Calculated properties

Q: What does derived from perturbation theory for the dielectric response (r2SCAN) give for BiSb3O6 in P1?
A: The birefringence within the layers is 0.208.

Task: estimate the PBEsol result for 3C-carborundum in F-43m (temperature: 300).
Answer: lattice thermal conductivity along c at 300 K by the Boltzmann equation in PBEsol 477.27 W/(m K)
As measured, SiC (F-43m) has a thermal conductivity of 4.9 W/(cm K), or 490 W/(m K) (β).